Calculated properties

HISS gives oxygen-vacancy–nitrogen complex near the interface of an amorphous HfO2 film on amorphous In2O3 (in the amorphous In2O3, 1.3 Å away from interface 1) (remark: one site in one model; shallow levels aren't counted; the passivant doesn't stay bonded at the defect; the defect moves or rebonds away from this site; includes a wider rearrangement of the stack; a more oxidized form may be more stable) a thermodynamically stable charge state with E_F at the valence band maximum of amorphous In2O3 of 5 e.